First-principles data

[PBEsol on HSE06 geometries] GaN, complex of a Mn-for-Ga substitution and a Li-for-Ga substitution (Mn_Ga–Li_Ga), charge -2, spin 2, about Cs symmetry, nucleus: Ga with 4 N at 1.89 to 1.97 Å, 3.13 Å from the atom with the most spin, mean of 2 alike (remark: the isotropic part lacks core polarization): A_iso(⁶⁹Ga) = 14.6 MHz, b(⁶⁹Ga) (axial hf term, A∥ = a + 2b) = 0.86 MHz
[PBEsol on HSE06 geometries] β-Ga2O3 (space group C2/m, monoclinic), complex of a Ge-for-Ga substitution and a Be-for-Ga substitution (Ge_Ga–Be_Ga), charge +1, spin 1/2, on the Ga site with 4 O at a mean 1.84 Å and the Ga site with 4 O at a mean 1.84 Å, about C1 symmetry, nucleus: Ga with 6 O at 1.91 to 2.09 Å, 2.09 Å from the atom with the most spin (remark: the isotropic part lacks core polarization): A_iso(⁶⁹Ga) = -56.2 MHz, b(⁶⁹Ga) (axial hf term, A∥ = a + 2b) = -0.89 MHz